DFT results

K₅H₄Cl (No. 166) was studied in HSE, where its strong-absorption edge at α = 10 × 10⁴ cm⁻¹ equals 4.718 eV, its 589 nm reflectivity equals 5.419 %, its real refractive index (589 nm) equals 1.607, its imaginary part of the refractive index at 589 nm equals 0.000, its real refractive index (193 nm) equals 1.683 and its imaginary part of the refractive index at 193 nm equals 0.993.
Within M05-2X, InSbSSe2 (P3m1) (+0.5% uniaxial strain along [11-20]) is found to have a strong-absorption edge at α = 10 × 10⁴ cm⁻¹ of 3.632 eV, a 589 nm reflectivity of 27.21 %, a real refractive index (589 nm) of 3.181, an imaginary part of the refractive index at 589 nm of 0.000, a real refractive index (193 nm) of 2.292 and an imaginary part of the refractive index at 193 nm of 3.440.
Within r2SCAN+D3(BJ), Hf₄O₄TeS₃ (No. 107) is found to have a strong-absorption edge at α = 10 × 10⁴ cm⁻¹ of 2.841 eV, a 589 nm reflectivity of 25.22 %, a real refractive index (589 nm) of 3.016, an imaginary part of the refractive index at 589 nm of 0.062, a real refractive index (193 nm) of 2.448 and an imaginary part of the refractive index at 193 nm of 1.786.
silicon tetraiodide (No. 217) was studied in rev-vdW-DF2, where its strong-absorption edge at α = 10 × 10⁴ cm⁻¹ equals 3.108 eV, its 589 nm reflectivity equals 15.34 %, its real refractive index (589 nm) equals 2.288, its imaginary part of the refractive index at 589 nm equals 0.004, its real refractive index (193 nm) equals 1.746 and its imaginary part of the refractive index at 193 nm equals 0.570.
Within GGA-PBEsol, AlGaPAs (No. 25) is found to have a strong-absorption edge at α = 10 × 10⁴ cm⁻¹ of 2.403 eV, a 589 nm reflectivity of 35.69 %, a real refractive index (589 nm) of 3.959, an imaginary part of the refractive index at 589 nm of 0.178, a real refractive index (193 nm) of 1.163 and an imaginary part of the refractive index at 193 nm of 2.693.
Within GGA-PBEsol, Zr2Pd2InP (I-42d) (+1.5% biaxial strain in the (100) plane) is found to have a strong-absorption edge at α = 10 × 10⁴ cm⁻¹ of 1.190 eV, a 589 nm reflectivity of 52.34 %, a real refractive index (589 nm) of 4.730, an imaginary part of the refractive index at 589 nm of 2.620, a real refractive index (193 nm) of 1.836 and an imaginary part of the refractive index at 193 nm of 2.668.
TiLi₂Ag₂S₄ (No. 121) (under uniaxial strain of -1% in the [001] direction) was studied in GGA-PBEsol, where its strong-absorption edge at α = 10 × 10⁴ cm⁻¹ equals 2.202 eV, its 589 nm reflectivity equals 31.60 %, its real refractive index (589 nm) equals 3.539, its imaginary part of the refractive index at 589 nm equals 0.304, its real refractive index (193 nm) equals 2.063 and its imaginary part of the refractive index at 193 nm equals 1.006.
GaLaBi₂O₆ (No. 146) (at the lattice parameters of Bi₂LaAlO₆) was studied in DD-RSH-CAM, where its strong-absorption edge at α = 10 × 10⁴ cm⁻¹ equals 4.816 eV, its 589 nm reflectivity equals 15.16 %, its real refractive index (589 nm) equals 2.276, its imaginary part of the refractive index at 589 nm equals 0.000, its real refractive index (193 nm) equals 2.896 and its imaginary part of the refractive index at 193 nm equals 1.053.
magnesium indium sulfide (No. 97) (pressurized to 4 GPa) was studied in GGA-PBEsol, where its strong-absorption edge at α = 10 × 10⁴ cm⁻¹ equals 2.551 eV, its 589 nm reflectivity equals 29.52 %, its real refractive index (589 nm) equals 3.369, its imaginary part of the refractive index at 589 nm equals 0.178, its real refractive index (193 nm) equals 2.062 and its imaginary part of the refractive index at 193 nm equals 2.201.
Within GGA-PBEsol, Bi₂Ca₅O₂ (No. 123) ((001) in-plane biaxial strain of +3.6%, no out-of-plane cell relaxation) is found to have a strong-absorption edge at α = 10 × 10⁴ cm⁻¹ of 1.472 eV, a 589 nm reflectivity of 32.95 %, a real refractive index (589 nm) of 3.259, an imaginary part of the refractive index at 589 nm of 1.142, a real refractive index (193 nm) of 1.046 and an imaginary part of the refractive index at 193 nm of 1.527.
PdTeO₃ (No. 11) was studied in r²SCAN, where its strong-absorption edge at α = 10 × 10⁴ cm⁻¹ equals 2.075 eV, its 589 nm reflectivity equals 25.25 %, its real refractive index (589 nm) equals 2.920, its imaginary part of the refractive index at 589 nm equals 0.510, its real refractive index (193 nm) equals 1.937 and its imaginary part of the refractive index at 193 nm equals 1.331.
ZrPtSSe3 (Cm) was studied in rev-vdW-DF2, where its strong-absorption edge at α = 10 × 10⁴ cm⁻¹ equals 1.078 eV, its 589 nm reflectivity equals 40.47 %, its real refractive index (589 nm) equals 3.611, its imaginary part of the refractive index at 589 nm equals 1.732, its real refractive index (193 nm) equals 1.492 and its imaginary part of the refractive index at 193 nm equals 1.865.
Within r²SCAN, HfNb2WO10 (P4) (at 10 GPa) is found to have a strong-absorption edge at α = 10 × 10⁴ cm⁻¹ of 3.991 eV, a 589 nm reflectivity of 17.24 %, a real refractive index (589 nm) of 2.420, an imaginary part of the refractive index at 589 nm of 0.000, a real refractive index (193 nm) of 2.073 and an imaginary part of the refractive index at 193 nm of 1.437.
Sn3GeO8 (Immm) (-2.4% biaxial strain in the (001) plane, other dimensions held) was studied in GGA-PBEsol, where its strong-absorption edge at α = 10 × 10⁴ cm⁻¹ equals 3.838 eV, its 589 nm reflectivity equals 14.04 %, its real refractive index (589 nm) equals 2.198, its imaginary part of the refractive index at 589 nm equals 0.016, its real refractive index (193 nm) equals 2.364 and its imaginary part of the refractive index at 193 nm equals 0.633.
PtHfS₃Te (No. 156) (under uniaxial strain of +4.5% in the [0001] direction) was studied in TPSS, where its strong-absorption edge at α = 10 × 10⁴ cm⁻¹ equals 1.348 eV, its 589 nm reflectivity equals 36.25 %, its real refractive index (589 nm) equals 3.514, its imaginary part of the refractive index at 589 nm equals 1.293, its real refractive index (193 nm) equals 1.924 and its imaginary part of the refractive index at 193 nm equals 2.050.
Bi₃Ba₄LiO₁₂ (No. 229) was studied in DD-r2SCANH, where its strong-absorption edge at α = 10 × 10⁴ cm⁻¹ equals 3.623 eV, its 589 nm reflectivity equals 13.36 %, its real refractive index (589 nm) equals 2.152, its imaginary part of the refractive index at 589 nm equals 0.000, its real refractive index (193 nm) equals 2.157 and its imaginary part of the refractive index at 193 nm equals 0.472.
YLuH2O2S2 (Pm) (+2.4% biaxial strain in the (001) plane) was studied in DSH, where its strong-absorption edge at α = 10 × 10⁴ cm⁻¹ equals 5.417 eV, its 589 nm reflectivity equals 12.37 %, its real refractive index (589 nm) equals 2.085, its imaginary part of the refractive index at 589 nm equals 0.000 and its imaginary part of the refractive index at 193 nm equals 0.792.
Within TASK, Al₄InN₂P₃ (No. 119) is found to have a strong-absorption edge at α = 10 × 10⁴ cm⁻¹ of 3.706 eV, a 589 nm reflectivity of 21.51 %, a real refractive index (589 nm) of 2.723, an imaginary part of the refractive index at 589 nm of 0.123, a real refractive index (193 nm) of 2.683 and an imaginary part of the refractive index at 193 nm of 2.251.
Within r2SCAN+D4, Cu2CdSiSe4 (Pmn21) is found to have a strong-absorption edge at α = 10 × 10⁴ cm⁻¹ of 2.413 eV, a 589 nm reflectivity of 27.86 %, a real refractive index (589 nm) of 3.211, an imaginary part of the refractive index at 589 nm of 0.268, a real refractive index (193 nm) of 2.216 and an imaginary part of the refractive index at 193 nm of 1.825.
Within GGA-PBEsol, wurtzite-derived Mg₂PN₃ ([001] axis strained by +1.5%, remaining dimensions unchanged) is found to have a strong-absorption edge at α = 10 × 10⁴ cm⁻¹ of 4.876 eV, a 589 nm reflectivity of 13.71 %, a real refractive index (589 nm) of 2.176, an imaginary part of the refractive index at 589 nm of 0.000, a real refractive index (193 nm) of 2.551 and an imaginary part of the refractive index at 193 nm of 0.943.
Within TASK, Al4CO4 (Cmc21) is found to have a strong-absorption edge at α = 10 × 10⁴ cm⁻¹ of 7.057 eV, a 589 nm reflectivity of 6.243 %, a real refractive index (589 nm) of 1.666, an imaginary part of the refractive index at 589 nm of 0.000, a real refractive index (193 nm) of 1.979 and an imaginary part of the refractive index at 193 nm of 0.091. When Al4CO4 (orthorhombic) is measured, the refractive index is 1.985 (at 589 nm, least principal value).
cubic potassium cadmium fluoride (No. 221) (at the lattice parameters of RbCdF₃) was studied in DD-r2SCANH, where its strong-absorption edge at α = 10 × 10⁴ cm⁻¹ equals 10.06 eV, its 589 nm reflectivity equals 2.293 %, its real refractive index (589 nm) equals 1.357, its imaginary part of the refractive index at 589 nm equals 0.000, its real refractive index (193 nm) equals 1.407 and its imaginary part of the refractive index at 193 nm equals 0.000. When unstrained KCdF3 (Pnma) is measured, the refractive index is 1.46 (at 589 nm).
antimony trifluoride (No. 40) was studied in GW (G0W0@r2SCAN), where its strong-absorption edge at α = 10 × 10⁴ cm⁻¹ equals 7.558 eV and its imaginary part of the refractive index at 589 nm equals 0.000.
Within HSEsol, SnTi₂BaO₆ (No. 123) is found to have a strong-absorption edge at α = 10 × 10⁴ cm⁻¹ of 3.629 eV, a 589 nm reflectivity of 20.39 %, a real refractive index (589 nm) of 2.646, an imaginary part of the refractive index at 589 nm of 0.000, a real refractive index (193 nm) of 2.237 and an imaginary part of the refractive index at 193 nm of 1.794.